Simulation summary

compound & system & theory & remark & activation free energy at 25 °C (largest rise from the reactants or any earlier minimum) [kJ mol⁻¹] & log10 of the Eyring rate constant per bond (s⁻¹) at 25 °C and 1 M etchant \\
\hline
acid hydrolysis of the Si-N bond in the silicon oxynitride cluster model Si(OSiH$_{3}$)$_{3}$-NHSiH$_{3}$ by aqueous H$_{3}$O⁺ & extra explicit waters: 3, etchant: 1 M, mechanism: associative & ωB97M-V/C-PCM//B3LYP-D4 & this method missed its lab check; ωB97M-V's Si-N barriers are far below those from measured etch rates & 54.4 & 3.3 \\
GeH(GeH$_{3}$)F-H + CH3CO3H reaction (Ge–H oxidation in water, Ge cluster model) & stepwise oxidation mechanism, 3 additional explicit waters, etchant concentration 1 mol/L & r2SCAN-D4/SMD//B3LYP-D4 & this method missed its lab check; B3LYP-D4 and ωB97M-V disagree, so the saddle may be misplaced; ωB97M-V's barriers for Ge and SiGe are far above those from measured etch rates & 65.9 & 1.2 \\